Calculated properties

Rb$_{2}$TeSe$_{2}$ (Cmc2$_{1}$) by r2SCAN+rVV10 -> orientation-averaged dn/dp 152.75 10⁻³ per GPa, largest stress-optical coefficient 151.39 per TPa, max. AOFM for longitudinal acoustic waves 857.2 10⁻¹⁵ s³/kg, maximum Brillouin figure of merit n⁷p²/(ρv) 18856.7 10⁻⁹ m² s/kg
AlInSiS$_{4}$ (I222) by r2SCAN+rVV10 -> orientation-averaged dn/dp 75.20 10⁻³ per GPa, largest stress-optical coefficient 34.9 per TPa, max. AOFM for longitudinal acoustic waves 173.72 10⁻¹⁵ s³/kg, maximum Brillouin figure of merit n⁷p²/(ρv) 2697.1 10⁻⁹ m² s/kg
GaLiH$_{4}$ (I-4) by r2SCAN+rVV10 -> orientation-averaged dn/dp 97.91 10⁻³ per GPa, maximum Brillouin figure of merit n⁷p²/(ρv) 859.9 10⁻⁹ m² s/kg
PtRb$_{2}$Cl$_{6}$ (Fm-3m) by r2SCAN+rVV10 -> orientation-averaged dn/dp 46.84 10⁻³ per GPa, largest stress-optical coefficient 18.15 per TPa, max. AOFM for longitudinal acoustic waves 52.75 10⁻¹⁵ s³/kg, maximum Brillouin figure of merit n⁷p²/(ρv) 513 10⁻⁹ m² s/kg
Cs2TeBr6 (P-3m1) by r²SCAN -> orientation-averaged dn/dp 100.45 10⁻³ per GPa, max. AOFM for longitudinal acoustic waves 284.75 10⁻¹⁵ s³/kg, maximum Brillouin figure of merit n⁷p²/(ρv) 1435.7 10⁻⁹ m² s/kg
MgRb$_{2}$SiSe$_{4}$ (C2) by r2SCAN+rVV10 -> orientation-averaged dn/dp 47.54 10⁻³ per GPa, largest stress-optical coefficient 27.7 per TPa, max. AOFM for longitudinal acoustic waves 69.98 10⁻¹⁵ s³/kg, maximum Brillouin figure of merit n⁷p²/(ρv) 687 10⁻⁹ m² s/kg
CdTl$_{4}$I$_{6}$ (P4/mnc) by r2SCAN+rVV10 -> orientation-averaged dn/dp 87.66 10⁻³ per GPa, largest stress-optical coefficient 68.3 per TPa, max. AOFM for longitudinal acoustic waves 371.62 10⁻¹⁵ s³/kg, maximum Brillouin figure of merit n⁷p²/(ρv) 1669.4 10⁻⁹ m² s/kg
SnLi$_{2}$GeS$_{4}$ (Cm) by r2SCAN+rVV10 -> orientation-averaged dn/dp 59.11 10⁻³ per GPa, largest stress-optical coefficient 62.57 per TPa, max. AOFM for longitudinal acoustic waves 244.6 10⁻¹⁵ s³/kg, maximum Brillouin figure of merit n⁷p²/(ρv) 3778.8 10⁻⁹ m² s/kg
Cs2CaI4 (I4/mmm) by r2SCAN+rVV10 -> orientation-averaged dn/dp 41.83 10⁻³ per GPa, max. AOFM for longitudinal acoustic waves 45.2 10⁻¹⁵ s³/kg, maximum Brillouin figure of merit n⁷p²/(ρv) 428.2 10⁻⁹ m² s/kg
Cs2GeCl4 (Cmcm) by r2SCAN+rVV10 -> orientation-averaged dn/dp 93.50 10⁻³ per GPa, largest stress-optical coefficient 94.35 per TPa, max. AOFM for longitudinal acoustic waves 449.3 10⁻¹⁵ s³/kg, maximum Brillouin figure of merit n⁷p²/(ρv) 5797.4 10⁻⁹ m² s/kg
Na6MgO4 (P63mc) by r²SCAN -> orientation-averaged dn/dp -4.31 10⁻³ per GPa, largest stress-optical coefficient 2.73 per TPa, max. AOFM for longitudinal acoustic waves 1.07 10⁻¹⁵ s³/kg, maximum Brillouin figure of merit n⁷p²/(ρv) 30.3 10⁻⁹ m² s/kg
PbPdF6 (R-3) by r2SCAN+rVV10 -> orientation-averaged dn/dp 10.37 10⁻³ per GPa, max. AOFM for longitudinal acoustic waves 30 10⁻¹⁵ s³/kg, maximum Brillouin figure of merit n⁷p²/(ρv) 283 10⁻⁹ m² s/kg
RbCsTe (P4/nmm) by r2SCAN+rVV10 -> orientation-averaged dn/dp 28.86 10⁻³ per GPa, largest stress-optical coefficient 16.9 per TPa, max. AOFM for longitudinal acoustic waves 19 10⁻¹⁵ s³/kg, maximum Brillouin figure of merit n⁷p²/(ρv) 178 10⁻⁹ m² s/kg
Cs2SrH4 (I4/mmm) by r2SCAN+rVV10 -> orientation-averaged dn/dp 27.36 10⁻³ per GPa, largest stress-optical coefficient 9.34 per TPa, max. AOFM for longitudinal acoustic waves 14.83 10⁻¹⁵ s³/kg, maximum Brillouin figure of merit n⁷p²/(ρv) 222 10⁻⁹ m² s/kg
PbP$_{2}$N$_{4}$ (Cm) by r2SCAN+rVV10 -> orientation-averaged dn/dp 1.67 10⁻³ per GPa, largest stress-optical coefficient 18.03 per TPa, max. AOFM for longitudinal acoustic waves 2.30 10⁻¹⁵ s³/kg, maximum Brillouin figure of merit n⁷p²/(ρv) 202.5 10⁻⁹ m² s/kg
SrHBr (P4/nmm) by r²SCAN -> orientation-averaged dn/dp 14.95 10⁻³ per GPa, largest stress-optical coefficient 3.11 per TPa, max. AOFM for longitudinal acoustic waves 13.9 10⁻¹⁵ s³/kg
Ca$_{2}$PCl (R-3m) by r2SCAN+rVV10 -> orientation-averaged dn/dp 21.09 10⁻³ per GPa, largest stress-optical coefficient 7.8 per TPa, max. AOFM for longitudinal acoustic waves 16.78 10⁻¹⁵ s³/kg, maximum Brillouin figure of merit n⁷p²/(ρv) 804.1 10⁻⁹ m² s/kg
RbCl$_{3}$ (R-3m) by r2SCAN+rVV10 -> orientation-averaged dn/dp 40.66 10⁻³ per GPa, largest stress-optical coefficient 47.1 per TPa, max. AOFM for longitudinal acoustic waves 66.86 10⁻¹⁵ s³/kg, maximum Brillouin figure of merit n⁷p²/(ρv) 1067.2 10⁻⁹ m² s/kg
NaAsS2 (P21/c) by r2SCAN+rVV10 -> orientation-averaged dn/dp 83.90 10⁻³ per GPa, largest stress-optical coefficient 106.25 per TPa, max. AOFM for longitudinal acoustic waves 256.3 10⁻¹⁵ s³/kg, maximum Brillouin figure of merit n⁷p²/(ρv) 7564.4 10⁻⁹ m² s/kg
CsIF (I4/mmm) by r2SCAN+rVV10 -> orientation-averaged dn/dp 27.14 10⁻³ per GPa, largest stress-optical coefficient 47.78 per TPa, max. AOFM for longitudinal acoustic waves 24.4 10⁻¹⁵ s³/kg
MgCs$_{2}$H$_{4}$ (I4/mmm) by r2SCAN+rVV10 -> orientation-averaged dn/dp 27.52 10⁻³ per GPa, largest stress-optical coefficient 8.08 per TPa, max. AOFM for longitudinal acoustic waves 19.24 10⁻¹⁵ s³/kg, maximum Brillouin figure of merit n⁷p²/(ρv) 225 10⁻⁹ m² s/kg
AgCaTeF (P4/nmm) by r2SCAN+rVV10 -> orientation-averaged dn/dp 2.87 10⁻³ per GPa, largest stress-optical coefficient 16.95 per TPa, max. AOFM for longitudinal acoustic waves 3.20 10⁻¹⁵ s³/kg, maximum Brillouin figure of merit n⁷p²/(ρv) 141 10⁻⁹ m² s/kg
BaHI (P4/nmm) by r2SCAN+rVV10 -> orientation-averaged dn/dp 25.46 10⁻³ per GPa, largest stress-optical coefficient 9.66 per TPa, max. AOFM for longitudinal acoustic waves 34.23 10⁻¹⁵ s³/kg, maximum Brillouin figure of merit n⁷p²/(ρv) 340 10⁻⁹ m² s/kg
tetragonal BiOI by r2SCAN+rVV10 -> orientation-averaged dn/dp 57.73 10⁻³ per GPa, largest stress-optical coefficient 39.82 per TPa, max. AOFM for longitudinal acoustic waves 513 10⁻¹⁵ s³/kg, maximum Brillouin figure of merit n⁷p²/(ρv) 1668.3 10⁻⁹ m² s/kg
CaBaTe$_{2}$ (R-3m) by r2SCAN+rVV10 -> orientation-averaged dn/dp 19.95 10⁻³ per GPa, largest stress-optical coefficient 15.5 per TPa, max. AOFM for longitudinal acoustic waves 17.56 10⁻¹⁵ s³/kg, maximum Brillouin figure of merit n⁷p²/(ρv) 567.1 10⁻⁹ m² s/kg
KI5O13 (P1) by r2SCAN+rVV10 -> orientation-averaged dn/dp 49.14 10⁻³ per GPa, largest stress-optical coefficient 35.05 per TPa, max. AOFM for longitudinal acoustic waves 96.2 10⁻¹⁵ s³/kg, maximum Brillouin figure of merit n⁷p²/(ρv) 1291 10⁻⁹ m² s/kg
CsBrF$_{6}$ (R-3) by r2SCAN+rVV10 -> orientation-averaged dn/dp 28.92 10⁻³ per GPa, max. AOFM for longitudinal acoustic waves 23.8 10⁻¹⁵ s³/kg, maximum Brillouin figure of merit n⁷p²/(ρv) 232.5 10⁻⁹ m² s/kg